First-principles data

## CsGe8H [P2/m, no. 10]
r2SCAN results
cell volume per atom: 24 A^3/atom

## LiSrAsO4 [P63, no. 173]
a learned potential, harmonic, on a structure that the potential relaxed and DFT didn't results
lowest zone-center optical phonon frequency (MLIP, imaginary shown as negative): 65 cm-1
highest Γ-point phonon frequency without LO-TO splitting (machine-learning potential): 937 cm-1
lowest cell-doubling zone-boundary phonon frequency (MLIP, imaginary modes shown as negative): 49 cm-1
largest imaginary phonon frequency from a machine-learning potential (given as negative, 0 if none): 0 cm-1
maximum phonon frequency (machine-learning potential): 937 cm-1
⟨ωph⟩ (ML potential): 385 cm-1